First-principles data

Task: estimate the PBEsol ΔSCF on r²SCAN+rVV10 geometries result for a surface Ge atom (bonded to 4 Ge; 0.8 Å below the surface's top heavy atom; one of 9 alike) of hydrogen-passivated Ge(111) surface with one H per outermost Ge atom (remark: a 3p hole stands in for the 3d one).
Answer: core-level Ge 3d5/2 binding energy (from the vacuum level, calibrated to one measured line) 33.89 eV and core-level Ge 3d5/2 binding-energy shift (relative to the substrate's own line) 0.08 eV

Q: What does r²SCAN ΔSCF on r²SCAN+rVV10 geometries give for a Ge atom (bonded to 4 I) of gaseous germanium tetraiodide (GeI4) (one molecule in free space) (remark: a 3p hole stands in for the 3d one)?
A: The core-level Ge 3d5/2 binding energy (from the vacuum level, calibrated to one measured line) is 38.03 eV, the core-level Ge 3d5/2 binding-energy shift (relative to Ge bonded to 4 H in gaseous GeH4) is 1.18 eV, the initial-state part of the Ge 3d5/2 shift (relative to Ge bonded to 4 H in gaseous GeH4) is 2.63 eV and the final-state (screening) part of the Ge 3d5/2 shift (relative to Ge bonded to 4 H in gaseous GeH4) is -1.45 eV.